Calculated properties

We ran hybrid DFT (HSE06) on a Fe substitutional on Si (Fe_{Si}) in beta-Si3N4 (charge -2, spin 2, about Cs symmetry, nucleus: Si with 4 N at 1.65 to 1.75 Å, 3.08 Å from the atom with the most spin) (remark: the isotropic part lacks core polarization) and found that its isotropic ²⁹Si hyperfine coupling a is -0.83 MHz and its axial ²⁹Si hyperfine coupling b (A∥ = a + 2b) is -0.40 MHz.
We ran r2SCAN on HSE06 geometries on the N interstitial (N_{i}) in 4H-SiC (4H polytype, charge 0, spin 1/2, about Cs symmetry, nucleus: Si with 4 C at 1.85 to 1.89 Å, 4.4 Å from the atom with the most spin, mean of 2 alike) (remark: the isotropic part lacks core polarization) and found that its isotropic ²⁹Si hyperfine coupling a is -14.4 MHz and its axial ²⁹Si hyperfine coupling b (A∥ = a + 2b) is -1.48 MHz.
We ran PBEsol on HSE06 geometries on Mg at a substitutional site (Mg_{Si}) in diamond cubic Si (charge -1, spin 1/2, about C3v symmetry, nucleus: Si with 4 Si at 2.35 to 2.36 Å, 5.77 Å from the atom with the most spin, mean of 3 alike) (remark: the isotropic part lacks core polarization) and found that its isotropic ²⁹Si hyperfine coupling a is -9.32 MHz and its axial ²⁹Si hyperfine coupling b (A∥ = a + 2b) is -1.97 MHz.
When the Mg-C pair (Mg_{Si}–C_{O}) in alpha-quartz SiO2 in P3221 (charge 0, spin 1, about C1 symmetry, nucleus: Si with 4 O at 1.59 to 1.69 Å, 2.75 Å from the atom with the most spin) is calculated with DD-PBE0 on HSE06 geometries (remark: the ground state is unsure; the isotropic part lacks core polarization), the isotropic ²⁹Si hyperfine coupling a is -22.4 MHz and the axial ²⁹Si hyperfine coupling b (A∥ = a + 2b) is -1.80 MHz.